[r²SCAN] MgZn3Si4O12 (C2): relative permittivity εr (electronic contribution, averaged over directions) = 2.498, static refractive index n(0) averaged over directions = 1.581
[HSE] NaMgAgF6 (P312): V/N = 13.6 Å3/atom
[GGA-PBEsol] BeCdSi2P4 (I-4): me* = 0.34 m_e
[r²SCAN+D3(BJ)-ATM] Li5AgH4At2 (C222): calculated lowest direct bandgap = 2.141 eV
[GW (G0W0@r²SCAN)] α-PtO2 (P6_3mc): calculated lowest direct bandgap = 3.340 eV
[PET-OMat-S (machine-learned potential)] Zr5In (P-62m): V/N = 23.0 Å3/atom
[PET-OMat-S (machine-learned potential)] ScInY2N4 (C2/m): lowest zone-center optical phonon frequency (negative if imaginary) = 108.3 cm⁻¹, κl,avg (300 K) = 7.610 W/m-K, orientation-averaged phonon thermal conductivity at room temperature for isotopically pure material = 7.613 W/m-K
[GGA-PBEsol] Y2BiO2 (I4/mmm), +2.4% (100) biaxial strain, out-of-plane dimension fixed: DOS within ~0.2 eV of EF = 0.123 states/eV per atom, mean in-plane normal stress in the tension-positive convention = 3.414 GPa
[r²SCAN] Ga5AlP3Sb3 (P3m1), in the Ga5AlP3As3 lattice: mean distance to the closest neighbouring atom = 2.371 Å, mean Sb-site bond distance (CN = 4) = 2.487 Å
[HSE] Y2ZrScP2 (Immm): bulk modulus B = 92 GPa
[r²SCAN] HfZr2NiRu2 (I4mm): density ρ = 10.19 g/cm³, mean distance to the closest neighbouring atom = 2.775 Å, lattice constant a = 4.557 Å, cell length c = 19.52 Å, mean Ru–neighbor distance (8 nearest neighbors) = 2.802 Å, mean Ni–neighbor distance (8 nearest neighbors) = 2.797 Å
[GAM] Zr2SSe2Te (Cm), ε_[010] = -1%, uniaxial: DOS within ~0.2 eV of EF = 0.112 states/eV per atom
[r²SCAN] SrPt5 (P6/mmm): electron-phonon resistivity at 300 K = 17.2 μΩ·cm
[revTPSS] RbKCdO2 (I4mm): hole effective mass (harmonic mean over directions) = 2.074 m_e
[r²SCAN+D3(BJ)] VReS3Se (P3m1), in the WReS3Se lattice: mean distance to the closest neighbouring atom = 2.388 Å, mean V-site bond distance (CN = 6) = 2.351 Å
[GGA-PBEsol] Mo2AlRh (P4/mmm): ρλ figure of merit for basal-plane transport = 9.663 10⁻¹⁶ Ω m², out-of-plane (c-axis) ρλ product = 12.38 10⁻¹⁶ Ω m²
[GGA-PBEsol] InGa2P2As (P1): calculated energy band gap = 0.82 eV
[GGA-PBEsol] Mg2SeTe (P3m1): Hill shear modulus = 12.61 GPa, VRH Young's modulus = 34.30 GPa, second-order elastic constant C11 = 59.60 GPa, second-order elastic constant C12 = 34.47 GPa, second-order elastic constant C13 = 29.83 GPa
[mBEEF] Cd3Ga3Sb3Se2S (Cm): hole effective mass (harmonic mean over directions) = 0.101 m_e
[GGA-PBEsol] CsCuC2 (P4/mmm): E_form = 0.37 eV atom⁻¹
[r²SCAN+D3(BJ)] MgHg4S5 (I-4m2): V/N = 24.9 Å3/atom
[GGA-PBEsol] PdRhIn2 (Fm-3m): bulk modulus B = 155 GPa
[GGA-PBEsol] CaZn2P2 (P-3m1), ε_[11-20] = +3%, uniaxial (remark: without LO-TO splitting): maximum zone-center phonon frequency (no LO-TO splitting) = 297 cm⁻¹
[LDA] YNi4Si (Cmmm): E_form = -0.67 eV atom⁻¹
[HSE] MgHfZn2 (Fm-3m): V/N = 17.5 Å3/atom
[HSE] CsKPdI3Cl (Pm): largest normal-mode wavenumber at the simulation cell's Brillouin-zone center = 269.9 cm⁻¹, formation energy referenced to the Pmmm phases of CsKPdCl4 and CsKPdI4 = 5.459 meV/atom
[HSE06+D3(BJ)] Sr3Bi2Se6 (R-3m), ε_[1-100] = -0.5%, uniaxial: calculated energy band gap = 1.29 eV
[r²SCAN] CSi2 (P2/m): DOS within ~0.4 eV of EF = 0.150 states/eV per atom
[HSE] TiTaAgAl5 (P4/mmm) (remark: doubtful: it includes the strain energy of another functional's geometry): E_form = -0.18 eV atom⁻¹
[HSE] In5Ga2P3As4 (R3m): me* = 0.05 m_e
[r²SCAN] In3NbTe2 (I4/mmm), in the In3SbTe2 lattice: lowest zone-center optical phonon frequency (negative if imaginary) = -78.44 cm⁻¹
[r²SCAN] Co4AlIn2Ge (Pmmm), +4.5% biaxial strain in the (001) plane, other dimensions held (remark: without LO-TO splitting): maximum zone-center phonon frequency (no LO-TO splitting) = 248 cm⁻¹